DFT results

We ran rVV10 on a neutral vacancy on the gallium sublattice (3-fold site) in Ga2CS (space group R3m, no. 160) (28-atom cell, from the pure elements) (remark: doubtful: it includes the strain energy of another functional's geometry) and found that its defect formation energy is 4.66 eV.

We ran PET-OMat-S (machine-learned potential) on neutral antisite indium on the scandium sublattice in AlScInN3 (space group P3m1, no. 156) (24-atom cell, from the pure elements) and found that its defect formation energy is 4.75 eV.

When a neutral vacancy on the lead sublattice (site 2 of 2) in Sn2Pb3S5 (space group C2/m, no. 12) (30-atom cell, from the pure elements) is calculated with r²SCAN (remark: doubtful), the defect formation energy is 1.02 eV.

We ran LDA on a neutral vacancy on the yttrium sublattice (site 2 of 3) in InSc4Y3N8 (space group Pmmm, no. 47) (32-atom cell, from the pure elements) (remark: doubtful: it includes the strain energy of another functional's geometry) and found that its defect formation energy is 9.74 eV.

We ran PBE on a neutral Ga-on-Al antisite in Ga2Al2P3As (space group Pmm2) (32-atom cell, from the pure elements) and found that its defect formation energy is 0.38 eV.

When neutral antisite zinc on the aluminum sublattice in Al3GaCdZnO8 (space group R3m, no. 160) (28-atom cell, from the pure elements) is calculated with PBEsol, the defect formation energy is 5.74 eV.

When a neutral vacancy on the tin sublattice in ordered Sn0.5Si0.5O2 (space group I4_1/amd, no. 141) (36-atom cell, from the pure elements) is calculated with r²SCAN (remark: doubtful: it includes the strain energy of another functional's geometry), the defect formation energy is 12.28 eV.

We ran r²SCAN on a neutral Na vacancy in Na2MoO4 (space group Fd-3m) (28-atom cell, from the pure elements) and found that its defect formation energy is 5.62 eV.

We ran LDA on a neutral vacancy on the hafnium sublattice (next to 2 Hf, 10 Si and 2 Ta) in TaHf3Si8 (space group C222, no. 21) (24-atom cell, from the pure elements) (remark: doubtful: it includes the strain energy of another functional's geometry) and found that its defect formation energy is 4.38 eV.

We ran r²SCAN+D3(BJ)-ATM on a neutral vacancy on the hafnium sublattice in hafnium oxide (HfO2) (space group P4_2/nmc, no. 137) (48-atom cell, O-rich) (remark: doubtful: it includes the strain energy of another functional's geometry) and found that its defect formation energy is 5.98 eV.

We ran RPBE on neutral antisite phosphorus on the arsenic sublattice in In7P5As2 (space group Cm, no. 8) (28-atom cell, from the pure elements) (remark: doubtful: it includes the strain energy of another functional's geometry) and found that its defect formation energy is -0.14 eV.

When a neutral vacancy on the rubidium sublattice in WRbN2F (space group P4/mmm, no. 123) (30-atom cell, from the pure elements) is calculated with LAK (remark: doubtful: it includes the strain energy of another functional's geometry), the defect formation energy is 2.40 eV.

We ran rev-vdW-DF2 on a neutral S vacancy (6-fold site) in Ti2OSSe (space group P-6m2) (30-atom cell, from the pure elements) and found that its defect formation energy is 4.52 eV.

When a neutral vacancy on the aluminum sublattice (next to 8 Al and 4 Ti) in Al9Nb3Ti4 (space group P4/mmm, no. 123) (32-atom cell, from the pure elements) is calculated with PET-OMAD-S (machine-learned potential), the defect formation energy is 1.47 eV.

When neutral antisite aluminum on the indium sublattice (site 3 of 5) in AlGaIn5N7 (space group R3m, no. 160) (42-atom cell, from the pure elements) is calculated with LDA (remark: doubtful: it includes the strain energy of another functional's geometry), the defect formation energy is -2.46 eV.

When a neutral H interstitial in NaOH (space group Pbcm) (24-atom cell, from the pure elements) is calculated with PBE (remark: doubtful: it includes the strain energy of another functional's geometry), the defect formation energy is 2.81 eV.

We ran PET-OMat-S+D3(BJ) (machine-learned potential) on a neutral vacancy on the titanium sublattice in barium titanate (BaTiO3) (space group Pm, no. 6) (30-atom cell, from the pure elements) (remark: doubtful) and found that its defect formation energy is 14.15 eV.

When a neutral B interstitial in L10 FePt (space group P4/mmm) (under +1.6% of biaxial strain in the (001) plane, 32-atom cell, Fe-rich) is calculated with SevenNet-0 (machine-learned potential), the defect formation energy is 0.00 eV.

We ran PBEsol on a neutral vacancy on the lanthanum sublattice in Co2LaC2 (space group I4/mmm, no. 139) (25-atom cell, from the pure elements) and found that its defect formation energy is 2.22 eV.

We ran PBEsol on a neutral vacancy on the osmium sublattice in Cr3Si-type OsMo3 (32-atom cell, Mo-rich) and found that its defect formation energy is 3.31 eV.

We ran PET-MAD-S 1.6 (machine-learned potential) on a neutral vacancy on the zirconium sublattice in zirconium nitride (ZrN) (space group P6_3/mmc, no. 194) (36-atom cell, N-rich) and found that its defect formation energy is 0.52 eV.

We ran PBEsol on a neutral vacancy on the titanium sublattice (site 2 of 2) in ordered Hf0.25Ti0.75O2 (space group Cmmm, no. 65) (24-atom cell, from the pure elements) and found that its defect formation energy is 15.54 eV.

We ran PBE+D3(BJ) on neutral antisite silicon on the tin sublattice in SnMg2SiN4 (space group I-4, no. 82) (40-atom cell, from the pure elements) (remark: doubtful: the cell isn't fully relaxed) and found that its defect formation energy is -3.10 eV.

When a neutral vacancy on the tungsten sublattice in WNbSe3Te (space group P3m1, no. 156) (24-atom cell, from the pure elements) is calculated with r²SCAN+D3(BJ)-ATM (remark: doubtful: it includes the strain energy of another functional's geometry), the defect formation energy is 4.69 eV.